Task: estimate the rev-vdW-DF2 result for a sheet of TiSSe (two layers, turned 180°, S over Se).
Answer: DOS within ~0.2 eV of E_F 0.221 states/eV per atom and interlayer binding energy of the bilayer 0.260 J/m²

Q: What does r2SCAN meta-GGA give for a free-standing 2D crystal of S2V (double layer, interlayer rotation 180°, S–S eclipsed across the interface)?
A: The DOS within ~0.2 eV of E_F is 0.677 states/eV per atom.